Hf₄C₂BiTe (P-6m2) / DFT-r2SCAN / field gradient Vzz (Te) 14.8 ×10²¹ V/m² / field gradient's asymmetry (Te) 0.00